When YZrSiO4(PO4) (I-4m2) is calculated with r2SCAN, the net magnetic moment is 0.00 μB/atom.
We ran r2SCAN on Sc2Ge5 (Cmcm) and found that its net magnetic moment is 0.00 μB/atom.
We ran r2SCAN on W2PoO8 (Fd-3m) and found that its net magnetic moment is 0.00 μB/atom.
We ran r²SCAN+rVV10 on Sb2SiS5 (P2_1/c) and found that its net magnetic moment is 0.00 μB/atom.
When intermetallic CrAgIn8 (Cmcm) is calculated with r2SCAN, the net magnetic moment is 0.00 μB/atom.
When intermetallic TaMn (P4/nmm) is calculated with r2SCAN, the net magnetic moment is 0.00 μB/atom.
When CaPbSb2O8 (Imm2) is calculated with r2SCAN, the net magnetic moment is 0.00 μB/atom.
We ran r2SCAN on Ta2WC2 (P4/nmm) and found that its net magnetic moment is 0.00 μB/atom.
We ran r2SCAN on AuTaO4 (gold tantalum oxide) (Imma) and found that its net magnetic moment is 0.00 μB/atom.
When Rb7Li5Cd3Mn2Fe2Se14 (Cm) is calculated with r²SCAN+rVV10, the net magnetic moment is 0.00 μB/atom.
When CoZnPF (I4/mmm) is calculated with r²SCAN+rVV10 (remark: the magnetic order is undecided), the net magnetic moment is 0.01 μB/atom.
When Ta3Bi (Pm-3n) is calculated with r²SCAN+rVV10, the net magnetic moment is 0.00 μB/atom.